| formula | case | functional | remark | result |
|---|---|---|---|---|
| hydroxylated wurtzite ZnO(0001), with 5.6 bridging OH per nm² | reaction O-H* + HfCl4 → O-HfCl3* + HCl at a full inhibitor layer of butanethiol (bound by BuSH + OH* → C4H9S* + H2O; 5.5 per nm²), less one molecule per cell,, 1.44 nm² cell | optB88-vdW//r2SCAN+rVV10 | not checked against measurements; other bonds change too; the polar slab has an unscreened field | reaction energy including product desorption, relative to the separated reactants 0.04 eV |
| Mo (110), bare | reaction [C4H9S]* + Si(NCO)4 → NCO* + [C4H9S]Si(NCO)3 at a full inhibitor layer of butanethiol (bound by BuSH → C4H9S* + ½ H2; 5.9 per nm²), 1.54 nm² cell | r2SCAN+rVV10 | - | qB(reacting Mo, TS) from Bader charge analysis 0.47 e; qB(reacting S, TS) from Bader charge analysis -0.60 e; qB(reacting Si, TS) from Bader charge analysis 3.14 e; qB(reacting N, TS) from Bader charge analysis -1.62 e |